transition-state theory on r²SCAN-D4//PBE0-D3(BJ) gives the gas-phase reaction Si(NCO)4 + HF → SiF(NCO)3 + HNCO (remark: not checked against measurements; the barrier from the reactants' complex may be much higher) a log10 of the reaction frequency per molecule (s⁻¹) in 100 Pa of co-reactant at 200 °C of -7.0, a log10 of the reaction frequency per molecule (s⁻¹) in 100 Pa of co-reactant at 300 °C of -5.4 and a log10 of the reaction frequency per molecule (s⁻¹) in 100 Pa of co-reactant at 400 °C of -4.2.

TASK predicts that interstitial O near the interface of amorphous Al2O3 on amorphous InGaZn4O7 (2.5 Å into the amorphous InGaZn4O7 from interface 2, bonded to 3 In at charge 0, bonded to 3 In at charge -2) (remark: one site in one model; a metastable level in HSE06; the glass itself may hold the carrier; includes a wider rearrangement of the stack; not converged with the cell's size; the same calculation in HSE06 missed its lab check) has an Et − Ev (-1/-2), a-InGaZn4O7 of 0.51 eV.

LAK with a full core hole on r²SCAN geometries gives an O atom (of a hydroxyl; neighbours Ga at 1.92 Å (which has 4 O), Ga at 1.99 Å (5 O); H at 0.981 Å; 0.98 Å from the defect) at interstitial H (charge +1; as a hydroxyl; nearest metals Ga at 2.4 Å, Ga at 2.4 Å, Ga at 2.7 Å, Ga at 2.8 Å and Ga at 3.2 Å) in a-InGaZnO (In:Ga:Zn = 1:2:1) (1 eV broadening, energy scale calibrated to ZnO's measured peak) (remark: not checked against measurements; a learned potential made the glass; includes a lasting rearrangement of the glass) an O K-edge XANES peak height (absolute cross section, peak 1 of 2) of 1.39 Mb and a σ_abs at O K-edge peak 2 of 2 of 1.05 Mb.

r²SCAN+rVV10 gives wurtzite GaN alloyed with Lu at 33.3% of the cation sites ((0001) film at +1% biaxial strain, one quasi-random Ga32Lu16N48 cell, single domain) (remark: not checked against measurements) a piezoelectric stress constant e33 of 2.05 C/m2, a piezoelectric stress constant e31 of -0.56 C/m2, a piezoelectric stress constant e15 of -0.23 C/m2 and an e31,f piezoelectric coefficient of a substrate-clamped film of -1.72 C/m2.